Calculated properties

With HISS, we obtain for Ga2FeTe4 (space group P-42m, No. 111) (uniaxially strained by -3.6% along [001]) (remark: not the ground state) a cell volume per atom of 30 A^3/atom.
With vdW-DF-cx, we obtain for Hg3Mg2SeTe4 (space group R3m, No. 160) a cell volume per atom of 33 A^3/atom.
With SCAN+rVV10, we obtain for Ga2CuPd (space group P4/mmm, No. 123) (remark: doubtful: it includes the strain energy of another functional's geometry) an E_form of -0.3 eV per atom.
With r2SCAN+rVV10, we obtain for epsilon-molybdenum trioxide (uniaxially strained by -0.75% along [001]) a longest O–X distance (X = first-shell neighbor) of 1.939 Å and an average transverse strain of 0.083 %.